Within transition-state theory on RPBE//r2SCAN+rVV10, the reaction N-H* + AlMe3 → N-AlMe2* + CH4 (first ligand exchange) on Si(100)-(2×1) with one Si–NH$_{2}$ and one Si–H on every dimer (same-side NH$_{2}$ ordering along the row) (A$_{cell}$ = 1.18 nm²) (remark: r2SCAN+rVV10 missed its lab check on barriers) is found to have a log10 of the rate of crossing the barrier in s⁻¹ (from the gas at 1 Torr, per free site, 200 °C) of -7.7, a log10 of the rate of crossing the barrier in s⁻¹ (from the gas at 1 Torr, per free site, 300 °C) of -6.5, a log10 of the rate of crossing the barrier in s⁻¹ (from the gas at 1 Torr, per free site, 400 °C) of -5.6, a log10 of the rate constant of crossing the barrier in s⁻¹ (from the adsorbed state, 100 °C) of 1.3, a log10 of the rate constant of crossing the barrier in s⁻¹ (from the adsorbed state, 200 °C) of 3.7 and a log10 of the rate constant of crossing the barrier in s⁻¹ (from the adsorbed state, 300 °C) of 5.3. Within transition-state theory on RPBE//r2SCAN+rVV10, the etch step (*O)3Si(CH3) + HCl(g) → (*O)3SiCl + CH4(g) (HCl replacing CH3) on single-silanol-terminated (101) surface of α-cristobalite SiO$_{2}$ with a hydroxyl density of 4.9 nm⁻² (A$_{cell}$ = 1.63 nm²) (remark: r2SCAN+rVV10 missed its lab check on barriers) is found to have a log10 of the rate of crossing the barrier in s⁻¹ (from the gas at 1 Torr, per free site, 25 °C) of -34.0, a log10 of the rate of crossing the barrier in s⁻¹ (from the gas at 1 Torr, per free site, 250 °C) of -18.2 and a log10 of the rate of crossing the barrier in s⁻¹ (from the gas at 1 Torr, per free site, 600 °C) of -9.7.